| compound | symmetry | case | method | result | expt. |
|---|---|---|---|---|---|
| 6H-zinc sulphide | #186 | - | PBEsol+D3 | theoretical direct gap E_g,dir 2.469 eV | band gap 3.84 eV (6H) |
| Sc6RuP2 | P-62m | - | optB88-vdW | theoretical band gap 0.00 eV | - |
| cobalt phosphosulfide | #31 | - | HSE | atomic volume 13.3 Å³ per atom | - |
| TiPt5 | #65 | lattice fixed to that of TiRu5 | DFT-LDA | average DOS within approximately ±0.2 eV of the Fermi level 0.752 states/eV per atom | - |
| AgAuCuNbTe4 | #16 | - | r²SCAN | ΔH_f -0.33 eV atom⁻¹ | - |
| LaPt5Al2 | #139 | - | r²SCAN | bulk modulus B 166 GPa | - |
| ordered In0.5Ga0.25Al0.25P | #6 | - | r²SCAN | theoretical band gap 1.37 eV | In0.5Ga0.25Al0.25P (alloy, F-43m): band gap 2.25 eV (disordered alloy, at direct-indirect crossover composition) |
| ordered In0.25Ga0.5Al0.25Sb0.5As0.5 | #8 | - | r²SCAN | electron effective mass 0.05 m_0 | - |
| ordered Ga0.25Al0.75N | #215 | - | PET-MAD-S 1.6 (machine-learned potential) | atomic volume 10.7 Å³ per atom | - |
| post-perovskite magnesium metagermanate | #63 | biaxially strained by +1% in the (100) plane, cell otherwise fixed | r²SCAN | average nearest-neighbor distance ⟨d_NN⟩ 1.937 Å; minimum distance from O to its nearest neighbors 1.911 Å; longest O bond length in the first coordination shell 2.035 Å | - |
| ZrPd6In | #123 | - | PET-OMat-S (machine-learned potential) | polycrystalline shear modulus in the Voigt-Reuss-Hill approximation 62.03 GPa; aggregate Young's modulus Y (VRH) 163.6 GPa; elastic stiffness constant C11 211.5 GPa; elastic stiffness constant C12 117.2 GPa; elastic stiffness constant C13 125.1 GPa; elastic stiffness constant C33 197.2 GPa | - |
| Hf4PtS6Se4 | #156 | - | r²SCAN+D3(BJ) | hole effective mass m_h* harmonically averaged over directions 1.960 m_0 | - |
| ordered MoS0.5Se0.5Te | #160 | - | r²SCAN+rVV10 | ΔH_f -0.56 eV atom⁻¹ | - |
| ordered BaZn0.5Cd0.5 | #123 | - | r²SCAN | ΔH_f -0.24 eV atom⁻¹ | - |
| MgZn4Se3Te2 | R3m | +2% biaxial strain in the (0001) plane | r²SCAN | lowest zone-center optical phonon frequency (negative if imaginary) 29.61 cm-1 | - |
| Hf2SiC | P63/mmc | - | MACE-MPA-0 (machine-learned potential) | lowest zone-center optical phonon frequency (negative if imaginary) 63.15 cm-1 | - |